Simulation summary

With HSE06, we obtain for interstitial Au in α-quartz SiO2 (space group P3221) (charge 0, spin 1/2, about C1 symmetry, nucleus: O with 2 Si at 1.61 to 1.71 Å, 2.51 Å from the atom with the most spin) (remark: this charge is never the stable one) an oxygen-17 hyperfine interaction tensor eigenvalue closest to zero of -61.7 MHz, a ¹⁷O A-tensor eigenvalue of intermediate magnitude of -62.2 MHz, a ¹⁷O A-tensor eigenvalue of largest magnitude of -134 MHz and a core correction A1c to the ¹⁷O Fermi-contact hyperfine coupling of 19.3 MHz.